* CsCmTe4 (P4/nbm): r²SCAN+rVV10 Cm spin moment magnitude (with SOC) 6.74 Bohr magnetons
* MnWN2 (Pbcm): r2SCAN meta-GGA magnitude of the Mn spin magnetic moment with spin-orbit coupling 3.86 Bohr magnetons